DFT (PBEsol) gives VCrRu2 [P4/mmm] a volume of 13.0 Å³ per atom. r2SCAN meta-GGA gives MgZnHgO$_{3}$ [No. 10] (-2% axial strain in the [001] direction) a volume of 11.8 Å³ per atom.